First-principles data

Compound & System & Theory & Remark & Rh 3d5/2 core-electron binding energy (CEBE) from EF on a scale anchored to one measured line [eV] & Rhodium 3d5/2 core-electron binding energy shift (ΔCEBE) from the same level in the substrate [eV] & Initial-state component of the Rh 3d5/2 binding energy shift with respect to the substrate line [eV] & Final-state (screening) contribution to the Rh 3d5/2 binding energy shift from the substrate line [eV] \\
\hline
pristine rhodium (111) substrate & surface Rh atom (bonded to 9 Rh, and to B of the adsorbate; level with the adsorbate-free surface's top heavy atom; one of 2 alike) beside reacted BCl3 (split into BCl2 (on Rh) and Cl (on Rh)), coverage 1.01 per nm² & r2SCAN ΔSCF on r2SCAN+rVV10 geometries & its lab check passed, but had no case like this; other products may be lower & 306.85 & -0.37 & -0.58 & 0.21 \\